DFT results

- Bi3 Sb1 Se2 Te4 (R3m): SevenNet-l3i5+D3(BJ) (machine-learned potential) volume 31.0 Å³/atom
- Ga3 La2 Sc1 (P4/mmm): PBEsol formation energy -0.59 eV/atom